Compound; Case; Theory; Remark; log10(k_f/s⁻¹) at 300 °C starting from the adsorbed pre-reaction complex; log10(k_f/s⁻¹) at 400 °C starting from the adsorbed pre-reaction complex
(101) face of α-cristobalite (SiO2) bearing 4.9 NH2 per square nanometre; reaction N-H* + SiCl4 → N-SiCl3* + HCl (first ligand exchange), 1.63 nm² cell; transition-state theory on rev-vdW-DF2//r2SCAN+rVV10; "r2SCAN+rVV10 missed its lab check on barriers; the surface is metastable, as it has a lower form"; 10.7; 11.0